## orthorhombic BaZnSe2 (Pnma, orthorhombic)
r²SCAN results
remark: doubtful
hole effective mass (harmonic mean over directions): 0.848 mₑ

## trigonal TaSn2SSe5 (P3m1, trigonal)
HSE06+D3(BJ) results
DOS within ~0.4 eV of E_F: 0.196 states/eV per atom

## orthorhombic Sc2InN3 (Pmmm, orthorhombic), neutral Sc vacancy (site 2 of 3), 48-atom cell
GGA-PBEsol results
remark: doubtful: the moment doesn't fit the electron count, so bands are partly filled on this k-mesh
computed largest eigenvalue gap in the neighborhood of the Fermi level: 1.045 eV
computed electronic gap between occupied and empty levels: 0.000 eV

## tetragonal BaSr4Zn (P4/mmm, tetragonal), Ga atom occupying a Zn lattice site, 1 in 4
r²SCAN+SOC results
DOS within ~0.4 eV of E_F: 1.128 states/eV per atom

## orthorhombic CaGe2O5 (Pbam, orthorhombic), Cu atom occupying a Ge lattice site (5-fold site), 1 in 8
PBEsol+U results
total magnetization of the cell: 1 Bohr magnetons
largest on-site spin moment: 0.633 Bohr magnetons

## Au2BrI (Cmme), Zn substituting for Au (6-fold site), 1 in 16
HSE06+D3(BJ) results
remark: doubtful: it relaxed to a cell whose proportions differ from the given one's by over 8%
computed largest eigenvalue gap in the neighborhood of the Fermi level: 1.287 eV
computed electronic gap between occupied and empty levels: 0.000 eV

## monoclinic ordered GeS0.5Te0.5 (P2_1/m, monoclinic), (100)-oriented surface, 5.8 Å film
LAK results
remark: doubtful: the cell's symmetry or starting geometry may have kept it from a lower structure
ionization energy: 4.23 eV

## K2NaInAs2 (C2/c), neutral K-on-In antisite, 24-atom cell
HSEsol results
remark: doubtful
total magnetization of the cell: 2 Bohr magnetons

## rhombohedral NbCo2Ni (R-3m, rhombohedral), (0001)-oriented surface, 6.2 Å film
vdW-DF2 results
computed bandgap energy: 0.00 eV

## orthorhombic Sr2Sn (Pnma, orthorhombic), (001)-oriented surface, 5.0 Å film
HSEsol results
computed minimum direct band gap: 0.265 eV

## orthorhombic AgCuIn2Bi2 (F222, orthorhombic), (110)-oriented surface, 4.8 Å film
r²SCAN+SOC results
remark: doubtful
electron work function: 4.05 eV

## BaCoS2O8 (C2/m), neutral He interstitial, 36-atom cell
r²SCAN results
displacement d_max of the most displaced host atom: 0.063 Å

## tetragonal CeRh2Sn2 (P4/nmm, tetragonal), (100)-oriented surface, 6.6 Å film
GGA-PBEsol results
DOS within ~0.2 eV of E_F: 1.970 states/eV per atom
electron spin polarization in an energy window around E_F: 53.95 %
largest on-site spin moment: 0.885 Bohr magnetons

## La2Pd2O5 (P42/m), (110) surface, 9.4 Å film
HSE results
ionization energy: 4.11 eV

## ZrPd2In, (110) film, about 9 Å thick, with Sn for the outermost In
v2-sregTM results
DOS within ~0.2 eV of E_F: 0.758 states/eV per atom

## monoclinic K2HgTe2 (C2/m, monoclinic), (010)-oriented surface, 14.1 Å film
PBEsol+D3(BJ) results
remark: doubtful: it includes the strain energy of another functional's geometry
specific surface energy: 0.23 J/m2